Simulation summary

CsCaCO3F (space group P-6m2) was studied in DFT-PBEsol, where its elastic stiffness c33 equals 87.04 GPa, its elastic stiffness c44 equals 17.74 GPa, its ν_VRH equals 0.328, its longitudinal wave velocity of the polycrystalline aggregate equals 4.633 km/s, its speed of sound (shear waves, polycrystal) equals 2.343 km/s and its θ_D from the mean sound velocity equals 311.3 K.
Within DFT-PBEsol, Ba4AsP (space group P4/mmm) is found to have an elastic stiffness c33 of 56.80 GPa, an elastic stiffness c44 of 6.26 GPa, a polarization-averaged intraband plasma energy of 2.588 eV, a ħω_p,ab of 2.598 eV, an unscreened plasma frequency along c of 2.567 eV and an orientationally averaged ρλ figure of merit of 26.53 10⁻¹⁶ Ω m².